First-principles data

Task: estimate the HSE06+rVV10 on r²SCAN+rVV10 geometries result for one Pt atom on free-standing monolayer 1H-MoSe2 with a vacancy of one Mo and all its six Se neighbours (where it lands, in a periodic sheet of 74 atoms).
Answer: highest filled level relative to the vacuum (on the atom's side) -5.66 eV and lowest empty level relative to the vacuum (on the atom's side) -5.01 eV

Q: What does PBEsol give for wurtzite AlN with Zn on 25% of the cation sites and Zr on 25% of the cation sites (stress-free, one quasi-random Al24Zn12Zr12N48 cell)?
A: The longitudinal sound speed along c at open circuit is 7.14 km/s.

Task: estimate the r²SCAN-D4//ωB97X-D3(BJ) result for GaH2⁻ formation through loss of neutral NiPr2 in DEA to gaseous GaH2(NiPr2) (remark: not checked against measurements).
Answer: thermochemical threshold energy at 0 K 2.04 eV

Task: estimate the r²SCAN-D4/SMD//B3LYP-D4 result for aq. H2O2 oxidation of SiH2F-GeH3 (Si-Ge bond, SiGe cluster model) (3 extra explicit H2O, [etchant] = 1 M, multistep oxidation pathway) (remark: this method missed its lab check; the change with temperature is unreliable; ωB97M-V's barriers for Ge and SiGe are far above those from measured etch rates).
Answer: log10 of the Eyring rate per bond in s⁻¹ (80 °C, 1 mol/L of etchant) 6.5

Task: estimate the harmonic transition-state theory on RPBE//rev-vdW-DF2 result for the H-transfer step from adsorbed CH3C(C)CH3 to the Ru(0001) surface, CH3C(C)CH3* → CH3C(C)CH2* + H*.
Answer: log10 of the forward rate constant in s⁻¹ (200 °C) 4.8, log10 of the forward rate constant in s⁻¹ (300 °C) 6.2, log10 of the forward rate constant in s⁻¹ (400 °C) 7.2 and log10 of the backward rate constant in s⁻¹ (300 °C, per site at unit coverages) 5.1

Q: What does rev-vdW-DF2 give for CH3CCHCCH2 on the mixed aluminum/cobalt-terminated CoAl (110) surface (remark: this method missed its lab check)?
A: The formation energy (against CH4(g) and H2(g)) is 4.48 eV.

Q: What does r2SCAN give for an O atom (bonded to 4 Zn; 3.19 Å from the defect) at interstitial H (charge -1; as a hydroxyl; nearest metals Zn at 2.2 Å, In at 2.4 Å, Zn at 2.5 Å, In at 2.6 Å and Zn at 2.6 Å) in non-crystalline In-Zn oxide of metal composition In:Zn = 1:3 (remark: such values missed their lab check; a learned potential made the glass; it may ionize in a larger cell; metals trap two of the electrons, and in HSE06 such forms are almost never as stable as charge +1; includes a lasting rearrangement of the glass)?
A: The quadrupole coupling C_Q of ¹⁷O is 3.91 MHz and the field-gradient asymmetry η is 0.48.

Q: What does ωB97X-D3(BJ) give for the reactant complex of the gas-phase reaction MoO2Br2 + Si(NH2)4 → MoO2(NHSi(NH2)3)Br + HBr (singlet; second reactant: a molecular model of an amino group; surface modeled: silicon nitride)?
A: The H-Br distance (bond that the reaction forms) is 2.86 Å and the H-Br Mayer bond order (bond that the reaction forms) is 0.00.